## transition state for B penetration into the Si-terminated ZrSi₂(021) surface, axes c < a < b, 1.6 B atoms/nm², between its most stable site on the surface and that up to 2.58 Å deep
rev-vdW-DF2 results
remark: the saddle leads to a state with a displaced host atom
greatest distance moved by a host atom: 0.72 Å
deformation energy E_def of the host lattice: 0.66 eV

## N adatom on the mixed Al/Ni-terminated NiAl(110) surface, the most weakly bound atom of an adsorbed layer of 5.7 N atoms/nm² (4 per cell), with the others left on the surface, most stable site
rev-vdW-DF2 results
largest shift in a host atom's position caused by all nitrogen atoms in the cell: 0.71 Å
E_strain of the host lattice (whole cell, due to all N atoms): 1.84 eV

## S adatom on the mixed Si/Ti-terminated TiSi(210) surface, axes b < c < a, 1.0 S atoms/nm², most stable site
rev-vdW-DF2 results
greatest distance moved by a host atom: 0.22 Å
deformation energy E_def of the host lattice: 0.20 eV

## O adsorbed on Sc-terminated ScSi(010), axes c < a < b, 1.7 O atoms/nm², most stable site
rev-vdW-DF2 results
greatest distance moved by a host atom: 0.47 Å
deformation energy E_def of the host lattice: 1.15 eV

## transition state for S penetration into the Si-terminated IrSi(011) surface, axes b < a < c, 1.3 S atoms/nm², between its most stable site up to 2.15 Å deep and that 2.15 to 4.3 Å deep
rev-vdW-DF2 results
remark: a whole plane shifted sideways, so it may depend on the slab's size
greatest distance moved by a host atom: 0.82 Å
deformation energy E_def of the host lattice: 3.11 eV

## atomic N adsorbed on stepped Ru(10-15), the most weakly bound atom of an adsorbed layer of 9.9 N atoms/nm² (10 per cell), with the others left on the surface, most stable site
rev-vdW-DF2 results
remark: metastable, as a structure with two adatoms bonded lies lower
largest shift in a host atom's position caused by all nitrogen atoms in the cell: 0.32 Å
E_strain of the host lattice (whole cell, due to all N atoms): 2.31 eV

## interstitial nitrogen impurity just beneath the (110) face of copper, 1.8 N atoms/nm², most stable site 2.15 to 4.3 Å deep
rev-vdW-DF2 results
greatest distance moved by a host atom: 0.18 Å
deformation energy E_def of the host lattice: 0.45 eV

## subsurface interstitial H under the Rh(100) surface, the most weakly bound atom of an adsorbed layer of 15.5 H atoms/nm² (9 per cell), with the others left on the surface, most stable site up to 2.15 Å deep
rev-vdW-DF2 results
largest shift in a host atom's position caused by all hydrogen atoms in the cell: 0.12 Å
E_strain of the host lattice (whole cell, due to all H atoms): 0.18 eV

## S adsorbed on Si-terminated NiSi₂(111), 2.0 S atoms/nm², most stable site
rev-vdW-DF2 results
greatest distance moved by a host atom: 0.16 Å
deformation energy E_def of the host lattice: 0.29 eV

## subsurface interstitial N under the Al-terminated γ-TiAl(110) surface, indices of the four-atom cell, the most weakly bound atom of an adsorbed layer of 4.4 N atoms/nm² (3 per cell), with the others left on the surface, most stable site 2.15 to 5 Å deep
rev-vdW-DF2 results
largest shift in a host atom's position caused by all nitrogen atoms in the cell: 0.27 Å
E_strain of the host lattice (whole cell, due to all N atoms): 0.59 eV

## N adsorbed on Al-terminated Al₃Ta(110), the most weakly bound atom of an adsorbed layer of 4.3 N atoms/nm² (3 per cell), with the others left on the surface, most stable site
rev-vdW-DF2 results
largest shift in a host atom's position caused by all nitrogen atoms in the cell: 0.60 Å
E_strain of the host lattice (whole cell, due to all N atoms): 2.11 eV

## subsurface F_i at the Si/Ti-terminated C54-TiSi₂(131) surface, axes a < b < c, the most weakly bound atom of an adsorbed layer of 5.4 F atoms/nm² (4 per cell), with the others left on the surface, most stable site 2.15 to 4.3 Å deep
rev-vdW-DF2 results
remark: metastable, as a structure with a displaced host atom lies lower
largest shift in a host atom's position caused by all fluorine atoms in the cell: 1.11 Å
E_strain of the host lattice (whole cell, due to all F atoms): 2.38 eV